Computed values

trigonal Sr$_{2}$BaAs$_{2}$ [No. 164] by r2SCAN -> ρ 4.21 g/cc, energy above the convex hull of competing phases -8 meV atom⁻¹, cohesive energy 3.63 eV atom⁻¹